Simulation summary

compound; space group; case; theory; static dielectric constant κ
WN2; P-6m2; -1.2% (10-10) biaxial strain; DFT-r2SCAN; 13.1